{"compound": "Rh", "space_group": "Fm-3m", "system": "migration of a substitutional Ag impurity atom into a neighboring V_Rh, 2.69 Å hop along (0, 0.5, 0.5) in fractional coordinates", "method": "RPBE + a wind-force scattering model", "remark": "the same calculation in r2SCAN missed its lab check; the calculated sign isn't robust; its sign is often wrong in transition metals", "electron-wind parameter K = ρZ_wind for I ∥ jump vector, counted negative when the wind drives the atom along the electron flow [μΩ·cm]": 0.000}
{"compound": "Ru", "space_group": "P6_3/mmc", "system": "migration of a substitutional Zn impurity atom into a neighboring V_Ru, 2.7 Å hop along (1, 1, 0) in fractional coordinates", "method": "LAK + a wind-force scattering model", "remark": "the same calculation in r2SCAN missed its lab check; its sign is often wrong in transition metals", "electron-wind parameter K = ρZ_wind for I ∥ jump vector, counted negative when the wind drives the atom along the electron flow [μΩ·cm]": 38}
{"compound": "Al", "space_group": "Fm-3m", "system": "migration of a substitutional Pt impurity atom into a neighboring V_Al, 2.83 Å hop along (0, 0.5, 0.5) in fractional coordinates", "method": "r²SCAN + a wind-force scattering model", "remark": "this method missed its lab check", "electron-wind parameter K = ρZ_wind for I ∥ jump vector, counted negative when the wind drives the atom along the electron flow [μΩ·cm]": -373}
{"compound": "Nb", "space_group": "Im-3m", "system": "migration of a substitutional Ge impurity atom into a neighboring V_Nb, 2.86 Å hop along (0.5, 0.5, 0.5) in fractional coordinates", "method": "LAK + a wind-force scattering model", "remark": "the same calculation in r2SCAN missed its lab check; its sign is often wrong in transition metals", "electron-wind parameter K = ρZ_wind for I ∥ jump vector, counted negative when the wind drives the atom along the electron flow [μΩ·cm]": 76}